DFT results

* A-type La2O3, (0001)-oriented surface, film thickness 18.6 Å: revPBE ionisation energy 5.26 eV
* Cd1 Ge1 Te4 Tl2 [I-42m], point defect Pb_Tl, 25% Pb-doped: PBEsol unit cell dimension a 8.208 Å, lattice constant c 7.029 Å, average distance from the dopant site to its 10 nearest neighbors 3.443 Å, volume change per atom -2.266 %